* V₆CrCo (Cmmm): r²SCAN magnetic moment 0.00 Bohr magnetons per atom
* CaTi₂Bi₂O (P4/mmm): r²SCAN magnetic moment 0.00 Bohr magnetons per atom
* RbAgCoCl₆ (C2): r2SCAN+U+rVV10 magnetic moment 0.00 Bohr magnetons per atom
* Ti₅NbC₄ (C2/m): r²SCAN magnetic moment 0.06 Bohr magnetons per atom
* RbLiNpCl5 (C2/c): r2SCAN+rVV10 magnetic moment 0.00 Bohr magnetons per atom
* Ir2FeSi (P4/mmm): r²SCAN magnetic moment 0.00 Bohr magnetons per atom
* Cu(O₂)F₃ (P2/m): r2SCAN+rVV10 magnetic moment 0.00 Bohr magnetons per atom
* K2IrBr2F4 (C2/m): r²SCAN magnetic moment 0.11 Bohr magnetons per atom
* Ti₅CoSb₂ (I4/mcm): r²SCAN magnetic moment 0.34 Bohr magnetons per atom
* Ti2CrCoPt2Al2 (P-4m2): r²SCAN magnetic moment 0.12 Bohr magnetons per atom
* LiTiO2 (Fddd): r2SCAN+U magnetic moment 0.00 Bohr magnetons per atom
* Na₃CoPd₃O₈ (C2/m): r2SCAN+U magnetic moment 0.00 Bohr magnetons per atom
* Sc₇Hf (Fm3̄m): r²SCAN magnetic moment 0.39 Bohr magnetons per atom
* Ba₃Rh₂RuO₉ (R3m): r²SCAN magnetic moment 0.13 Bohr magnetons per atom
* Ag₂Cr₂GeS₆ (C2/m): r²SCAN magnetic moment 0.00 Bohr magnetons per atom
* CaCoTeO6 (Cc): r2SCAN+U magnetic moment 0.11 Bohr magnetons per atom
* Ag₃PbCl₂F₆ (C2/m): r²SCAN magnetic moment 0.00 Bohr magnetons per atom
* Ni₂InS₃ (P3̄m1): r²SCAN magnetic moment 0.00 Bohr magnetons per atom
* Rb₂LiAmBr₆ (Fm3̄m): r2SCAN+rVV10 magnetic moment 0.60 Bohr magnetons per atom
* HfNi₁₁P (C2/m): r²SCAN magnetic moment 0.28 Bohr magnetons per atom
* HgCrMoF₆ (P3̄1c): r2SCAN+U magnetic moment 0.67 Bohr magnetons per atom
* TiTaFeRu (P4mm): r²SCAN magnetic moment 0.22 Bohr magnetons per atom
* Sr₂CuO₂(CO₃) (I4̄2m): r²SCAN magnetic moment 0.00 Bohr magnetons per atom
* Ti₃CoIr₂ (Cmmm): r²SCAN magnetic moment 0.00 Bohr magnetons per atom